| formula | symmetry | case | theory | remark | result |
|---|---|---|---|---|---|
| SF6 adsorbed on fluorinated monoclinic ZrO2(-111), with 18.0 F per nm² | - | coverage 0.75 per nm², intact | HSE06-D3//r2SCAN+rVV10 | not checked against measurements; the surface is metastable, as it has a lower form | E_ads (negative for stable adsorption) -0.29 eV |
| gaseous BF3(NH3) | - | - | PBE0-D3(BJ) | - | central-atom-to-ligand B-F distance 1.369 Å; central-atom-to-ligand B-N distance 1.670 Å; IAO charge on the central B 0.90 e; Bader partial charge on the B centre 2.45 e |
| β-silicon nitride | - | vacancy on the Si sublattice, charge -4, no free-carrier scattering, averaged over directions | HSE06 (partly with r2SCAN force constants) + T-matrix and Boltzmann transport | the same calculation in r2SCAN missed its lab check on dopants that give free carriers; the defect's scattering is probably a little low; this method makes the pure crystal's conductivity far too high; a lower structure may have been missed; this charge state may not be the stable one | lattice contribution to the thermal conductivity at room temperature with 1 × 10¹⁷ defects per cm³ 204 W/(m K); kL (300 K, defect conc. 1e18 cm⁻³) 198 W/(m K); lattice heat conductivity for 1 × 10¹⁹ defects per cubic centimeter at room temperature 162 W/(m K); lattice heat conductivity for 1 × 10²⁰ defects per cubic centimetre at room temperature 82.3 W/(m K); κ_lat(300 K) at a defect concentration of 1×10²¹ cm⁻³ 31.0 W/(m K) |
| Al2O3 (amorphous, OH-terminated, rearranged) with F substituted for OH at an areal density of 0.9 nm⁻² | - | 1.11 nm² cell | r2SCAN+rVV10 | from a provisional projection; one patch of a glass that a learned potential made | pre-modification mean ICOHP of the back bonds to O that survive, at surface Al that becomes bonded to 1 added F -5.72 eV; avg. ICOHP (Al–O back bonds, intact), after modification, surface Al bound to 1 added F -5.75 eV |
| wurtzite GaN with 8.33% Ca and 8.33% Si on the cation sublattice | - | stress-free, one quasi-random Ga40Ca4Si4N48 cell | r2SCAN+rVV10 | - | crystal volume per cation-sublattice site 23.12 Å3; c/a ratio 1.628; mean wurtzite internal parameter u 0.3769 |
| dehydrated a-SiO2 (1.4 free OH nm⁻², strained and exposed Si) | - | reaction HfCl4 → HfCl3* + Cl* at a full inhibitor layer of butanethiol (bound by BuSH → C4H9S* + H*; 0.7 per nm²), 1.45 nm² cell, gas at 10 Pa | transition-state theory on rev-vdW-DF2//r2SCAN+rVV10 | not checked against measurements; from a constrained structure, not a true saddle; one patch of a glass that a learned potential made; the product can fall back, so it assumes a further step that takes 1 s; the slab has a lower form; with estimated vibrations | log10(r_net / s⁻¹) per site at 150 °C, competing reactions neglected -2.8; log10(r_net / s⁻¹) per site at 250 °C, competing reactions neglected -4.7; log10(r_net / s⁻¹) per site at 350 °C, competing reactions neglected -5.9 |
| ZnInGaO4 (indium gallium zinc oxide) | R3m, #160 | vanadium at the In position, with the pure elements as reservoirs | rev-vdW-DF2 with HSE06 band edges | not checked against measurements | formation energy ΔEf with the Fermi level at the center of the bandgap -2.55 eV; preferred defect charge q with the electron chemical potential at mid-gap 2 e |
| amorphous ternary oxide containing indium and gallium in a mole ratio of 3 to 1 | - | O atom (neighbours Ga at 1.84 Å (which has 3 O), Ga at 1.95 Å (4 O), In at 2.20 Å (6 O); 2.4 Å from the defect) at an O vacancy holding one H (charge +1; as H on metal; the missing O was bonded to 1 In and 2 Ga; nearest metals Ga at 1.8 Å, Ga at 2.2 Å, In at 2.3 Å, In at 3.2 Å and Ga at 3.2 Å) | DFT-r2SCAN | such values missed their lab check; a learned potential made the glass | ¹⁷O quadrupolar coupling constant C_Q 4.13 MHz; EFG tensor asymmetry 0.58 |
| pair of neutral Fe and Rh atoms in vacuum | - | lowest electronic state found, the interaction energy over the bare nuclei's repulsion | scalar-relativistic r2SCAN | not checked against measurements | φ(r = 0.25 Å) 0.175; φ(r = 0.3 Å) 0.135; φ(r = 0.35 Å) 0.106; φ(r = 0.4 Å) 0.0839; φ(r = 0.45 Å) 0.0674; φ(r = 0.5 Å) 0.0550 |
| otherwise H-terminated Si(110) | - | reaction GeH3* → GeH* + H2(g) (elimination from an adsorbed fragment; the group's H leaves with one of its own H atoms) at two bonded surface atoms (Ge-GeH3 and Ge-H), 1.25 nm² cell | RPBE//r2SCAN+rVV10 | not checked against measurements; the surface rearranged as it relaxed | ΔE_rxn (separated products) 1.12 eV; energy of reaction to the adsorbed products (desorption not included) 1.20 eV; desorption energy E_des (gaseous product) -0.07 eV |
| amorphous In-Ga-Zn oxide (In:Ga:Zn = 1:3:2) | - | Zn atom (with a share of the trapped electrons; neighbours O at 1.98, 2.04 and 2.19 Å; nearest metal Ga at 2.37 Å; 2.45 Å from the defect) at interstitial H (charge -1; as a hydroxyl; nearest metals Ga at 2.3 Å, Zn at 2.5 Å, Ga at 2.8 Å, Zn at 2.8 Å and Ga at 2.9 Å) | HSE06 on r2SCAN geometries | such values missed their lab check; a learned potential made the glass; metals trap two of the electrons, and in HSE06 such forms are almost never as stable as charge +1 | ⁶⁷Zn NQCC (C_Q) 23.6 MHz; EFG tensor asymmetry 0.74 |
| the reaction OSiO* → SiO* + O* on Mo(321) | - | - | harmonic transition-state theory on RPBE//rev-vdW-DF2 | - | log₁₀ of the forward rate constant kf (s⁻¹) at 200 °C 8.7; log₁₀ of the forward rate constant kf (s⁻¹) at 300 °C 9.5; log₁₀ of the forward rate constant kf (s⁻¹) at 400 °C 10.0; base-10 logarithm of the per-site reverse rate constant in s⁻¹ at 300 °C and unit coverages 2.0 |